DFT results

[BLYP] geikielite (MgTiO₃), (0001) face, 13.9 Å film: ionization energy = 5.76 eV
[DFT-PBEsol] (112̄0) trigonal MnHgSeTe surface (#156), 6.6 Å film (remark: not the ground state): ionization energy = 4.80 eV
[DFT-PBEsol] (001) rutile HfO₂ surface, 4.8 Å film: ionization energy = 4.70 eV
[PBE0@PBE] monoclinic Ga₃Te₂Se (#8), isolated sheet, 2 layers (remark: doubtful): ionization energy = 5.55 eV